Calculations on ordered InSbSe0.5Te2.5 (Cm) with r2SCAN+D3(BJ) (remark: doubtful: it includes the strain energy of another functional's geometry) yield an E_f of -0.28 eV/atom.

With PBEsol, we obtain for BaSrZr2O6 (Amm2) (+2.4% biaxial strain in the (001) plane) a V/N of 14.8 Å³/atom.

With PBEsol, we obtain for Cu3Au-type Ir3Pa (biaxial ε∥ = -1.2%, (001) plane) an average DOS within approximately ±0.2 eV of the Fermi level of 0.461 states/eV per atom, an average vF of 6.396 10⁵ m/s, an energy relative to the unstrained structure of 7.300 meV/atom and a direction-averaged in-plane stress σip (positive for tension) of -6.048 GPa.

Calculations on Hg3S2Te (C2) (13% unlike-species pairs, C2 ordering) with LDA yield a calculated band gap Eg of 0.00 eV.

With MACE-MPA-0 (machine-learned potential), we obtain for GeS6Zn4 (Cc) a lowest optical-branch frequency at the BZ center (negative for an imaginary mode) of 52.66 cm⁻¹.

With PBE, we obtain for GeN4Si2 (Cc) (+1.6% [100] uniaxial strain) a V/N of 10.4 Å³/atom.

With PBEsol, we obtain for LaBiFe2O6 (R32) (spins alternating (0001) planes) (remark: doubtful) a total energy with respect to the ferromagnetically initialised solution of 32.91 meV per Fe atom.

Calculations on CGeSi2 (R3m) (+0.75% [11-20] uniaxial strain) with PBE yield a V/N of 15.4 Å³/atom.

Calculations on α-SnO (P4/nmm) (+2.4% biaxial strain in the (001) plane) with PBE+D3(BJ) yield a unit-cell parameter a of 3.930 angstrom, a c-axis lattice parameter of 4.663 angstrom, a density of 6.211 g cm⁻³, a mean NN distance of 2.267 angstrom, a shortest O–X distance (X in the first shell) of 2.267 angstrom and a maximum first-shell bond length around oxygen of 2.267 angstrom. In the lab, unstrained SnO (tP4, P4/nmm) shows a density of 6.45 g/cm³. In the lab, unstrained SnO (tetragonal, P4/nmm) shows a = 3.802, c = 4.836 Å.

With PBEsol, we obtain for YPb3 (Pm-3m) a polycrystalline Poisson's ratio ν (Hill average) of 0.395.

Calculations on AlBiLa2O6 (P4/mmm) with PBE (remark: doubtful) yield an average DOS within approximately ±0.2 eV of the Fermi level of 0.158 states/eV per atom.

With BLYP, we obtain for a two-dimensional (2D) nanosheet of GeSSe (in the unit cell of SnSSe) (remark: doubtful) an IP of 6.04 eV.

With PBE, we obtain for ordered Zn0.5Cd0.5Sc2Se4 (C2) an electron effective mass m* of 1.32 m_0.

Calculations on ordered AlAs0.5P0.5 (P-4m2) (-1.5% [001] uniaxial strain) with LDA (remark: without LO-TO splitting) yield a top zone-centre optical mode of 424 cm⁻¹.

Calculations on CdTe (biaxial ε∥ = +2%, (111) plane) with PBE yield a unit-cell parameter a of 6.675 angstrom, a density of 5.364 g cm⁻³, a mean NN distance of 2.871 angstrom, a shortest Cd–X distance (X in the first shell) of 2.871 angstrom, a maximum first-shell bond length around cadmium of 2.898 angstrom and a lattice strain perpendicular to the (111) planes of -1.503 %. Experimentally, unstrained CdTe (cubic, F-43m) has a = 6.481 Å. Experimentally, unstrained CdTe (sphalerite, F-43m) has a density of 5.8569 g/cm³ (298 K, X-ray density).

With PBE, we obtain for BaCaAl7Ga (P2) (+2% biaxial strain in the (010) plane, other dimensions held) an energy relative to the unstrained structure of 6.619 meV/atom and a direction-averaged in-plane stress σip (positive for tension) of 2.287 GPa.